hexagonal YH3O3 (P63/m)
functional: HSEsol
theoretical direct band gap: 5.345 eV

MnZnS2 (Cm)
functional: r2SCAN+rVV10
net magnetic moment μ: 0.00 μB/atom

AsGa3N4 (P3m1), on the lattice of InGa3N4
functional: GGA-PBE
theoretical band gap Eg: 0.28 eV

Ba2ZrTiO6 (Pmm2)
functional: PET-MAD-S 1.6 (machine-learned potential)
average volume per atom: 14.0 Å3/atom